DFT results

Q: What does DFT-r2SCAN give for a (213̄0) slab of Nb₇Ru₆B₈ (P6/m) (terminated by Nb (out of Nb₃B₂) over Ru, half a layer of Nb₄B₄, B, Ru, Ru, Nb₂B₂ (out of Nb₃B₂) and Ru)?
A: The workfunction is 3.99 eV.

Q: What does DFT-r2SCAN give for a (1110) slab of Zn₄BeS₅ (I4̄m2) (terminated by Zn₄BeS₅ over Zn₄BeS₅)?
A: The shift of the outer Zn atoms toward the vacuum, relative to the slab midplane is -0.39 Å and the shift of the outer Be atoms toward the vacuum, relative to the slab midplane is -0.53 Å.

Task: estimate the DFT-r2SCAN result for a (101) slab of Cu₃SnF₈ (C222) (terminated by F (out of CuF₂) over CuF (out of CuF₂) and CuSnF₄).
Answer: shift of the outer F atoms toward the vacuum, relative to the slab midplane 0.00 Å

Q: What does r2SCAN+rVV10 with HSE06 band edges give for Er on Hg's site in Cu2HgGeTe2Se2 (C2) (in the growth that favours it most)?
A: The formation energy at the VBM for charge state +1 is 1.48 eV and the formation energy at the VBM for charge state 0 is 1.90 eV.